Calculated properties

EV93 gives cubic AuSrBaAs in F-43m a mean electron effective mass of 0.16 electron masses.
DFT (LDA) predicts that rhombohedral OsRbF6 in R-3m has a net magnetic moment of 0.38 μB per atom.